Ti7Ga2 (space group P-3m1) | r2SCAN meta-GGA | states at the Fermi level per eV per atom of its element (Ti 3d): 1.04 | states at the Fermi level per eV per atom of its element (Ga 4s): 0.019 | states at the Fermi level per eV per atom of its element (Ga 4p): 0.24
monoclinic Cs2PbCu2Br6 (space group C2/m) | r²SCAN+rVV10 | energy above hull: 40 meV/atom | cohesive energy: 3.13 eV/atom | density: 4.76 g/cm³ | formation energy with spin-orbit coupling: -1.122 eV/atom
Hf2ZrN4 (space group Cmcm) | r2SCAN meta-GGA | electrons per atom (filled shells, Hf 5d): 2.0 | band centre from the valence band top (filled shells, Hf 5d): -3.59 eV | electrons per atom (filled shells, Zr 4d): 2.0 | band centre from the valence band top (filled shells, Zr 4d): -3.37 eV | electrons per atom (filled shells, N 2p): 4.2 | band centre from the valence band top (filled shells, N 2p): -2.94 eV
orthorhombic Ac4IrBr5 (space group Immm) | r²SCAN+rVV10 | states at the Fermi level: 0.39 per eV per atom
tetragonal Cs2OsF6 (space group I4/mmm) | r2SCAN meta-GGA | hole mass (in the ab plane): 31 m_e
monoclinic SrZn11Al (space group C2/m) | r2SCAN meta-GGA | reflectance (450 nm): 76 % | reflectance (550 nm): 76 % | reflectance (633 nm): 75 % | reflectance (650 nm): 75 %
tetragonal ScNi9Al2 (space group P4/mmm) | r2SCAN meta-GGA | net moment: 0.2 μB per atom
trigonal Pt2SnS3 (space group P-3m1) | r2SCAN meta-GGA | states at Fermi level with spin-orbit coupling: 0.46 per eV per atom
orthorhombic MgZr3C (space group Cmcm) | r2SCAN meta-GGA | plasma frequency: 2.86 eV | rms Fermi velocity: 2.83 ×10⁵ m/s | resistivity times mean free path: 18.1 ×10⁻¹⁶ Ω m² | lowest plasma frequency: 1.93 eV | highest plasma frequency: 3.97 eV | resistivity times mean free path along best axis: 10.4 ×10⁻¹⁶ Ω m²
monoclinic Tl3In2Br6 (space group C2/m) | r²SCAN+rVV10 | reflectance (450 nm): 20 % | reflectance (550 nm): 19 % | reflectance (633 nm): 20 % | reflectance (650 nm): 20 %
cubic Na6Au2O (space group Fm-3m) | r2SCAN meta-GGA | daylight through a 10 nm film: 75 % | mean interband ε2 from 800 to 2500 nm: 15
tetragonal SrAu2GaAl (space group P4/nmm) | r2SCAN meta-GGA | reflectance (450 nm): 69 % | reflectance (550 nm): 74 % | reflectance (633 nm): 76 % | reflectance (650 nm): 75 %
monoclinic CrSbTe4 (space group C2/m) | r²SCAN+rVV10 | elastic constant (C11): 64.0 GPa | elastic constant (C12): 23.4 GPa | elastic constant (C13): 34.1 GPa | elastic constant (C22): 68.9 GPa | elastic constant (C23): 42.6 GPa | elastic constant (C33): 59.7 GPa
cubic RaCl2 (space group Fm-3m) | r²SCAN+rVV10 | energy of formation: -3.0 eV per atom
orthorhombic BaCdS2 (space group Pnma) | r²SCAN+rVV10 | electron mass (along b): 0.29 m_e | electron mass (along a): 0.33 m_e | electron mass (along c): 0.46 m_e
cubic Fr2SeBr6 (space group Fm-3m) | r²SCAN+rVV10 | nearest neighbours (Se–Br): 2.59 Å | nearest neighbours (Fr–Br): 3.82 Å
orthorhombic Ti4TaB6 (space group Cmmm) | r2SCAN meta-GGA | energy of formation: -0.9 eV per atom
orthorhombic Sr4IrZn3 (space group Pmm2) | r2SCAN meta-GGA | electrons per atom (filled shells, Ir 5d): 8.8 | band centre from the Fermi level (filled shells, Ir 5d): -1.78 eV | electrons per atom (filled shells, Zn 3d): 10 | band centre from the Fermi level (filled shells, Zn 3d): -7.28 eV
Heusler Zr2TiAl | r2SCAN meta-GGA | interband ε2 (0.5 eV): 33 | interband ε2 (0.75 eV): 24 | interband ε2 (1 eV): 24 | interband ε2 (1.25 eV): 33 | interband ε2 (1.5 eV): 22 | interband ε2 (2 eV): 20
orthorhombic Mo2C (space group Pnnm) | r2SCAN meta-GGA | states at the Fermi level per eV per atom of its element (Mo 4d): 0.77 | states at the Fermi level per eV per atom of its element (C 2p): 0.089
monoclinic Sb2OF8 (space group P2/c) | r²SCAN+rVV10 | distance to the next valence band: 0.00 eV
trigonal Gd2SiAt2 (space group P-3m1) | r²SCAN+rVV10 | mean Bader basin volume (Gd): 19.3 Å³ | mean Bader basin volume (Si): 35.1 Å³ | mean Bader basin volume (At): 49.4 Å³
orthorhombic InBr (space group Cmcm) | r²SCAN+rVV10 | electron density of states mass: 0.39 m_e | effective density of conduction states at 300 K: 6.2e+18 per cm³ | distance to the next conduction band: 1.27 eV | hole mass: 0.30 m_e | hole density of states mass: 0.57 m_e | effective density of valence states at 300 K: 1.1e+19 per cm³
trigonal Ni(N2H4)3(NO3)2 (space group P-3c1) | r²SCAN+rVV10 | distance to the next valence band of its spin: 0.00 eV
orthorhombic Au2AlSn2 (space group Cmc21) | r2SCAN meta-GGA | permittivity at 633 nm (ε1): -7.2 | permittivity at 633 nm (ε2): 23
tetragonal Sr2Pd4SnAs3 (space group P-4m2) | r2SCAN meta-GGA | unscreened plasma energy of free electrons: 4.32 eV | least unscreened plasma energy over polarisations: 3.69 eV | lowest plasmon: 13.37 eV | plasmonic quality −ε1/ε2 at 633 nm: 0.79 | sunlight absorbed by an opaque piece: 40 % | daylight through a 10 nm film: 52 %
hexagonal BaPdPtAu3 (space group P-6m2) | r2SCAN meta-GGA | absorption of a small sphere in water (400 to 700 nm): 19 μm²/μm³ | absorption of a small sphere in water (700 to 1350 nm): 5.9 μm²/μm³
orthorhombic Mg2ZrIr2 (space group Cmmm), 193Ir Mössbauer spectrum | r2SCAN meta-GGA | isomer shift against Ir metal (Ir): 0.76 mm/s
Ag2Cl6F (space group C2/c) | r²SCAN+rVV10 | mean Bader basin volume (Ag): 17.9 Å³ | mean Bader basin volume (Cl): 28.1 Å³ | mean Bader basin volume (F): 15.6 Å³
Cs3NdBi2Te6 (space group C2/m) | r²SCAN+rVV10 (remark: 4f levels left out) | energy above hull: 6 meV/atom | density: 5.86 g/cm³ | formation energy with spin-orbit coupling: -1.008 eV/atom
cubic Sr2ZrNbO6 (space group Fm-3m) | r2SCAN meta-GGA | mean Bader basin volume (Sr): 17.1 Å³ | mean Bader basin volume (Zr): 10.0 Å³ | mean Bader basin volume (Nb): 9.4 Å³ | mean Bader basin volume (O): 13.9 Å³
orthorhombic CaLa4As5 (space group Immm) | r²SCAN+rVV10 | states at the Fermi level: 0.60 per eV per atom